Computed values

DFT-r2SCAN predicts that monoclinic Zn₂HfO₄ in C2/m, #12 (for T = 600 K) has a median phonon MFP for thermal transport of 29 nm, a κ-weighted median phonon speed of 2.7 km s⁻¹ and a κ-weighted median phonon relaxation time of 10 ps.
r2SCAN+rVV10 gives luzonite-type InGa₃As₄ (for T = 300 K) a median phonon MFP for thermal transport of 250 nm, a κ-weighted median phonon speed of 2.5 km s⁻¹ and a κ-weighted median phonon relaxation time of 95 ps.
DFT-r2SCAN gives monoclinic ErNbO₄ (erbium orthoniobate) in C2/c, #15 (for T = 300 K) a median phonon MFP for thermal transport of 21 nm, a κ-weighted median phonon speed of 2.9 km s⁻¹ and a κ-weighted median phonon relaxation time of 6.1 ps.
DFT-r2SCAN predicts that α-bismuth tetratitanate (for T = 300 K) has a median phonon MFP for thermal transport of 5.3 nm, a κ-weighted median phonon speed of 2.1 km s⁻¹ and a κ-weighted median phonon relaxation time of 3.9 ps.
DFT-r2SCAN gives spinel Y₂MgS₄ in Fd-3m, #227 (for T = 300 K) a median phonon MFP for thermal transport of 100 nm, a κ-weighted median phonon speed of 2.7 km s⁻¹ and a κ-weighted median phonon relaxation time of 41 ps.
DFT-r2SCAN predicts that triclinic Gd₄Hf₃O₁₂ in P-1, #2 (for T = 300 K) has a median phonon MFP for thermal transport of 73 nm, a κ-weighted median phonon speed of 2.8 km s⁻¹ and a κ-weighted median phonon relaxation time of 19 ps.
r2SCAN+rVV10 predicts that cubic Ag₃TaSe₄ in P-43m, #215 (for T = 300 K) has a median phonon MFP for thermal transport of 43 nm, a κ-weighted median phonon speed of 1.3 km s⁻¹ and a κ-weighted median phonon relaxation time of 33 ps.
DFT-r2SCAN predicts that Ti5Ge3 in P63/mcm (at 600 K) has a median phonon MFP for thermal transport of 20 nm, a κ-weighted median phonon speed of 3.0 km s⁻¹ and a κ-weighted median phonon relaxation time of 6.8 ps.
DFT-r2SCAN gives tetragonal yttrium digermanate (for T = 600 K) a median phonon MFP for thermal transport of 18 nm, a κ-weighted median phonon speed of 2.9 km s⁻¹ and a κ-weighted median phonon relaxation time of 4.7 ps.
r2SCAN+rVV10 gives NaCl-type indium(II) telluride (for T = 300 K) a median phonon MFP for thermal transport of 9.8 nm, a κ-weighted median phonon speed of 1.8 km s⁻¹ and a κ-weighted median phonon relaxation time of 4.5 ps.
DFT-r2SCAN predicts that orthorhombic Co₂Ge (dicobalt germanide) in Pnma, #62 (for T = 600 K) has a median phonon MFP for thermal transport of 4.2 nm, a κ-weighted median phonon speed of 2.4 km s⁻¹ and a κ-weighted median phonon relaxation time of 1.6 ps.
DFT-r2SCAN gives Er2SiO4Se in Pbcm (at 600 K) a median phonon MFP for thermal transport of 6.2 nm, a κ-weighted median phonon speed of 2.2 km s⁻¹ and a κ-weighted median phonon relaxation time of 3.2 ps.
DFT-r2SCAN gives monoclinic LaAlSe₂ in Pm, #6 (for T = 300 K) a median phonon MFP for thermal transport of 29 nm, a κ-weighted median phonon speed of 2.3 km s⁻¹ and a κ-weighted median phonon relaxation time of 12 ps.
DFT-r2SCAN gives monoclinic Ba₂Bi₂O₅ in P2₁/c, #14 (for T = 300 K) a median phonon MFP for thermal transport of 5.3 nm, a κ-weighted median phonon speed of 1.8 km s⁻¹ and a κ-weighted median phonon relaxation time of 3.5 ps.
DFT-r2SCAN gives cubic Mg₆SnO₈ in Fm-3m, #225 (for T = 300 K) a median phonon MFP for thermal transport of 55 nm, a κ-weighted median phonon speed of 4.6 km s⁻¹ and a κ-weighted median phonon relaxation time of 9.3 ps.
r2SCAN+U gives Y5Mo2O12 in Pmn21 (at 300 K) a median phonon MFP for thermal transport of 58 nm, a κ-weighted median phonon speed of 3.5 km s⁻¹ and a κ-weighted median phonon relaxation time of 14 ps.
DFT-r2SCAN gives tetragonal ThFeAsN in P4/nmm, #129 (for T = 300 K) a median phonon MFP for thermal transport of 50 nm, a κ-weighted median phonon speed of 2.1 km s⁻¹ and a κ-weighted median phonon relaxation time of 26 ps.
DFT-r2SCAN predicts that trigonal La₃Ga₅HfO₁₄ in P321, #150 (for T = 300 K) has a median phonon MFP for thermal transport of 6.6 nm, a κ-weighted median phonon speed of 2.2 km s⁻¹ and a κ-weighted median phonon relaxation time of 2.6 ps.
DFT-r2SCAN gives YN in P63/mmc (at 300 K) a median phonon MFP for thermal transport of 130 nm, a κ-weighted median phonon speed of 3.8 km s⁻¹ and a κ-weighted median phonon relaxation time of 30 ps.
r2SCAN+rVV10 predicts that Ca2SnSe3 in P-3m1 (at 300 K) has a median phonon MFP for thermal transport of 8.5 nm, a κ-weighted median phonon speed of 2.0 km s⁻¹ and a κ-weighted median phonon relaxation time of 4.5 ps.
r2SCAN+U predicts that rhombohedral Mg₈Mn₃O₁₁ in R-3m, #166 (for T = 300 K) has a median phonon MFP for thermal transport of 10 nm, a κ-weighted median phonon speed of 3.9 km s⁻¹ and a κ-weighted median phonon relaxation time of 2.7 ps.
DFT-r2SCAN predicts that monoclinic Ca₂RhNbO₆ in P2₁/c, #14 (for T = 600 K) has a median phonon MFP for thermal transport of 17 nm, a κ-weighted median phonon speed of 3.7 km s⁻¹ and a κ-weighted median phonon relaxation time of 3.9 ps.
DFT-r2SCAN gives orthorhombic CaZrS₃ (calcium zirconium sulfide) in Pnma, #62 (for T = 600 K) a median phonon MFP for thermal transport of 6.5 nm, a κ-weighted median phonon speed of 2.7 km s⁻¹ and a κ-weighted median phonon relaxation time of 2.3 ps.
DFT-r2SCAN gives orthorhombic ZnMnScS₄ in Imma, #74 (for T = 600 K) a median phonon MFP for thermal transport of 25 nm, a κ-weighted median phonon speed of 3.1 km s⁻¹ and a κ-weighted median phonon relaxation time of 9.0 ps.
DFT-r2SCAN predicts that orthorhombic LaPS in Pnma, #62 (for T = 300 K) has a median phonon MFP for thermal transport of 37 nm, a κ-weighted median phonon speed of 2.6 km s⁻¹ and a κ-weighted median phonon relaxation time of 14 ps.
DFT-r2SCAN predicts that monoclinic RuAsTe in P2₁/c, #14 (for T = 300 K) has a median phonon MFP for thermal transport of 83 nm, a κ-weighted median phonon speed of 2.8 km s⁻¹ and a κ-weighted median phonon relaxation time of 29 ps.
DFT-r2SCAN gives orthorhombic CuSi₂P₃ in Imm2, #44 (for T = 300 K) a median phonon MFP for thermal transport of 340 nm, a κ-weighted median phonon speed of 3.9 km s⁻¹ and a κ-weighted median phonon relaxation time of 73 ps.
r2SCAN+rVV10 predicts that hexagonal K₂S₂ (dipotassium disulfide) in P-62m, #189 (for T = 300 K) has a median phonon MFP for thermal transport of 12 nm, a κ-weighted median phonon speed of 2.2 km s⁻¹ and a κ-weighted median phonon relaxation time of 4.8 ps.
DFT-r2SCAN gives B19 WIr in Pmma, #51 (for T = 300 K) a median phonon MFP for thermal transport of 59 nm, a κ-weighted median phonon speed of 1.7 km s⁻¹ and a κ-weighted median phonon relaxation time of 36 ps.
r2SCAN+U predicts that Cr2ReO6 in P42/mnm (at 600 K) has a median phonon MFP for thermal transport of 62 nm, a κ-weighted median phonon speed of 3.9 km s⁻¹ and a κ-weighted median phonon relaxation time of 15 ps.
DFT-r2SCAN predicts that trigonal SrZrTeO₆ in P312, #149 (for T = 300 K) has a median phonon MFP for thermal transport of 25 nm, a κ-weighted median phonon speed of 2.5 km s⁻¹ and a κ-weighted median phonon relaxation time of 10 ps.
r2SCAN+rVV10 gives rhombohedral CrMo₂Se₂S₄ in R3m, #160 (for T = 600 K) a median phonon MFP for thermal transport of 63 nm, a κ-weighted median phonon speed of 3.5 km s⁻¹ and a κ-weighted median phonon relaxation time of 14 ps.